Simulation summary

[r2SCAN] Zn incorporated on Ge or Si sites at the boundary between the Si0.75Ge0.25 layer and the underlying Si(110), incorporated dose: 1.19x10^14 at/cm2 (remark: the alloy is an ordered stand-in): segregation energy (from the interior of Si) = -0.21 eV, segregation energy (from the interior of Si0.75Ge0.25) = 0.04 eV, partition energy (inside Si0.75Ge0.25 less inside Si) = -0.24 eV
[r2SCAN] Sb in place of Si at the interface of C49-TiSi2(131) on Si(111), 0.65×10¹⁴ per cm² (remark: the reference site may not be converged; an idealized interface; this method failed its lab check): segregation energy (from the interior of Si) = -1.04 eV, segregation energy (from the interior of C49-TiSi2) = -1.72 eV